HSE06 run on LiAgF4 [C2/c] finished: calculated E_g^dir = 3.52 eV
r2SCAN+rVV10 run on Mg2MnN2 [I4/mmm] finished: calculated E_g^dir = 0.62 eV
HSE06 run on Rb2Li14Pb3O14 [Immm] finished: calculated E_g^dir = 3.67 eV
HSEsol run on Ra2SnBr3Cl3 [P212121] finished: calculated E_g^dir = 4.46 eV, calculated band-gap energy (incl. SOC) = 4.29 eV, crystal density = 5.35 g/cc, decomposition energy (negative if stable) = 19 meV/atom
HSE06 run on Pb2Bi2Te4S [P-3m1] finished: calculated E_g^dir = 0.96 eV
HSE06 run on B2SeS [R-3m] finished: calculated E_g^dir = 3.63 eV
HSE06 run on CrNbF6 [P-1] finished: calculated E_g^dir = 1.81 eV
HSE06 run on ZrSe2I2 [C2/m] finished: calculated E_g^dir = 1.95 eV